Computed values

1. Mn2Pd4InSb [No. 166]: DFT-PBEsol heat of formation -0.32 eV atom⁻¹
2. TiNi4Au [No. 216]: DFT-PBEsol heat of formation -0.34 eV atom⁻¹
3. Ti5Ru3 [P4/mmm]: TPSS (remark: doubtful: it includes the strain energy of another functional's geometry) heat of formation -0.60 eV atom⁻¹
4. TiZr3O8 [No. 115]: LAK (remark: doubtful: it includes the strain energy of another functional's geometry) heat of formation -3.61 eV atom⁻¹
5. IrCo2Cu2Al [No. 44]: rMS-RPBEl (remark: doubtful: it includes the strain energy of another functional's geometry) heat of formation 0.00 eV atom⁻¹
6. magnesium orthostannate [No. 12]: DFT-r2SCAN heat of formation -2.47 eV atom⁻¹
7. Co4Pd3 [No. 166]: DFT-PBEsol heat of formation 0.08 eV atom⁻¹
8. LaPtPO [No. 129]: AM05 heat of formation -1.92 eV atom⁻¹